Calculated properties

transition-state theory on r²SCAN+rVV10 (no better than guessing on published processes) predicts that the initial uptake of (tert-butyl)phosphine with no inhibitor on bare Si(100), with buckled dimers (p(2×2)) versus methylated amorphous SiO2 (a model of SiOCH), with 2.8 Si-CH3 and 1.4 OH per nm² (10 Pa precursor partial pressure) (remark: this method missed its lab check on sticking probabilities; first steps on ideal surfaces, not a film's selectivity; one patch of a glass that a learned potential made; the limits are for a further step that takes 1 s or no time; the slab may have a lower form; this approach missed its lab check on selectivity; uptake on SiOCH may be too low; uptake on bare Si may be too low) has a lower limit of log10 of the uptake rate on bare Si over that on SiOCH (500 °C) of 17.7, a lower limit of log10 of the uptake rate on bare Si over that on SiOCH (600 °C) of 15.0, a upper limit of log10 of the uptake rate on bare Si over that on SiOCH (500 °C) of 20.2 and a upper limit of log10 of the uptake rate on bare Si over that on SiOCH (600 °C) of 18.4.